## RuO4 on clean Ir(111), 0.98 intact molecules per nm²
rev-vdW-DF2 results
remark: at best metastable, as a reacted form is lower in r2SCAN+rVV10
shortest bond from adsorbate Ru to surface Ir: 2.59 Å